{"formula": "vacuum-separated Hf₀.₅Zr₀.₅O₂ (-111) slab containing 6 cation layers and constructed from the monoclinic structure (space group P21/c)", "case": "Hf/Zr alternating planes, non-passivated, 2 Ga_Hf and 1 V_O in each 44 Å² cell, dopants placed in the outermost cation layer", "xc": "LDA on r2SCAN+rVV10 geometries", "remark": "the same calculation in r2SCAN+rVV10 missed its lab check", "E(Ga at site) − E(Ga at mid-film), negative if favorable [eV per Ga]": -0.803}
{"formula": "free-standing (110)-cut membrane of rutile-structured TiO₂ (P42/mnm) comprising 6 cationic layers", "case": "(2×1) surface supercell, unpassivated, 2 Ga_Ti + 1 V_O per 38 Å², dopants in the top cation layer", "xc": "r2SCAN on r2SCAN+rVV10 geometries", "remark": "the same calculation in r2SCAN+rVV10 missed its lab check", "E(Ga at site) − E(Ga at mid-film), negative if favorable [eV per Ga]": -0.274}